Simulation summary

clean Cu(111), inhibitor layer of trimethoxy(phenyl)silane (bound by SiPh(OMe)3 → SiC9H13O3* + ½ H2), A = 1.48 nm², θ = 0.7 molecules nm⁻² by r2SCAN+rVV10 (remark: this layer may not form) → work function 3.73 eV
C6H6 adsorbed on Si-terminated tetragonal MoSi2(112), slab area 1.65 × 10⁻¹⁴ cm² per cell by rev-vdW-DF2 → work function (0.6 per nm²) 4.35 eV, mean Bader charge per adsorbate (0.6 per nm²) -1.00 e, work function (1.2 per nm²) 4.26 eV, mean Bader charge per adsorbate (1.2 per nm²) -1.01 e, work function (1.8 per nm²) 4.27 eV, mean Bader charge per adsorbate (1.8 per nm²) -1.01 e
Ag (space group Fm-3m), free-standing 0.77 nm diameter [111] nanowire, periodic cell containing 19 atoms by r²SCAN (remark: this method missed its lab check on elements' work functions; may not be converged in k-points) → work function 4.22 eV
an adlayer of CO on Mo(111), 1.2 nm² cell by rev-vdW-DF2 (remark: the surface itself rearranges; at best metastable in rev-vdW-DF2; lies above a mixture of thinner and denser layers in rev-vdW-DF2) → work function (18.3 per nm²) 5.73 eV, mean Bader charge per adsorbate (18.3 per nm²) -0.57 e
adlayer of chd on Ru/Si-terminated CsCl-type RuSi(110), 0.97 nm² cell, chd: 1,3-cyclohexadiene by rev-vdW-DF2 (remark: a forced packing, past saturation) → work function (4.1 per nm²) 3.73 eV, mean Bader charge per adsorbate (4.1 per nm²) -0.48 e
S adsorbed on clean NiAl(110), coverage 17.3 nm⁻², periodic surface cell, 0.92 nm² in area by RPBE//r2SCAN+rVV10 (remark: a rebuilt layer, which a real surface needn't reach; r2SCAN+rVV10 missed its lab check on level shifts; r2SCAN+rVV10's magnetism here may be an artefact) → work function 5.34 eV, change in work function from the unmodified surface 0.72 eV
TaP (space group I41md), free-standing 0.49 nm diameter [100] nanowire, 4-atom Ta2P2 repeat unit by PBEsol on rescaled r2SCAN geometries (remark: this method missed its lab check on elements' work functions; counted from a Fermi level inside its gap) → work function 4.24 eV
an adlayer of CHC on Al-terminated Al3Ta(110), 1.4 nm² cell by rev-vdW-DF2 (remark: the surface itself rearranges; a forced packing, past saturation) → work function (12.9 per nm²) 2.28 eV, mean Bader charge per adsorbate (12.9 per nm²) -1.52 e
HCOO adsorbed on Ru(10-11), slab area 0.93 × 10⁻¹⁴ cm² per cell by rev-vdW-DF2 → work function (4.3 per nm²) 4.19 eV, mean Bader charge per adsorbate (4.3 per nm²) -0.57 e, work function (5.4 per nm²) 4.00 eV, mean Bader charge per adsorbate (5.4 per nm²) -0.57 e, work function (6.5 per nm²) 3.83 eV, mean Bader charge per adsorbate (6.5 per nm²) -0.56 e
an adlayer of atomic N on Al-terminated RuAl(100), 1.07 nm² cell by rev-vdW-DF2 (remark: lies above a mixture of thinner and denser layers in rev-vdW-DF2) → work function (9.3 per nm²) 4.29 eV, mean Bader charge per adsorbate (9.3 per nm²) -2.00 e
adlayer of SiH3 on the Si-terminated (10-12) surface of TaSi2, slab area 1.53 × 10⁻¹⁴ cm² per cell by rev-vdW-DF2 → work function (0.7 per nm²) 4.85 eV, mean Bader charge per adsorbate (0.7 per nm²) -0.47 e, work function (2.6 per nm²) 4.43 eV, mean Bader charge per adsorbate (2.6 per nm²) -0.28 e, work function (3.9 per nm²) 4.22 eV, mean Bader charge per adsorbate (3.9 per nm²) -0.28 e
Rh (space group Fm-3m), free-standing 0.19 nm thick (100) film, 1 monolayer by PBEsol on rescaled r2SCAN geometries (remark: this method missed its lab check on elements' work functions) → work function 5.56 eV
pseudomorphic Co on V(100), 1 monolayer by r2SCAN+rVV10 (remark: the slab's magnetism may be an artefact) → work function 4.35 eV, shortest distance from the first layer to substrate V 2.43 Å, Bader charge per atom of the first layer -0.64 e, magnitude of the top layer's Hirshfeld spin moment per atom 1.38 μB, top layer's d-band centre relative to the Fermi level -1.48 eV
lone W atom on free-standing graphene with a six-atom hole made by deleting a single ring, adatom binding site, substrate supercell of 66 atoms by r2SCAN+rVV10 → work function (on the atom's side) 4.89 eV
epitaxial Cu strained to the in-plane lattice of Al(100), 2 monolayers by r2SCAN+rVV10 → work function 4.38 eV, shortest distance from the first layer to substrate Al 2.55 Å, magnitude of the top layer's Hirshfeld spin moment per atom 0.00 μB, top layer's d-band centre relative to the Fermi level -2.33 eV
TaAs (space group I41md), free-standing 0.44 nm diameter [100] nanowire, 3-atom TaAs2 repeat unit by PBEsol on rescaled r2SCAN geometries (remark: this method missed its lab check on elements' work functions; the relaxation wasn't fully converged) → work function 4.37 eV